DFT results

## hydroxylated α-Al2O3(0001), with 15.3 bridging OH per nm², C atom (in C4H12N2Sb; bonded to 3 H and N; one of 4 alike) of the adsorbed product of the step O-H* + Sb(NMe2)3 → O-Sb(NMe2)2* + HNMe2, coverage 0.73 per nm²
HSE06 ΔSCF on r2SCAN+rVV10 geometries results
remark: not checked against measurements; the product may have lower forms; less sure, as electrons probably drifted into a level that the hole pulls down
core-level C 1s binding-energy shift (relative to C bonded to 3 H and N in gaseous Sb(NMe2)3): -0.79 eV